Within r2SCAN meta-GGA, P substituting for Si at the coincidence interface of Pnma NiSi(010) with Ta-terminated WC-type TaN(0001) (solute occupying an Si site 3.0 Å from the interface plane, one per 1.42 nm², surface cells matched 5:19, rotated by 7.4°, TaN strained 3.5% and -3%) (remark: not checked against measurements; an idealized interface, with no sites tried inside the TaN) is found to have an E_seg relative to a substitutional site in bulk NiSi (negative if bound) of -0.25 eV.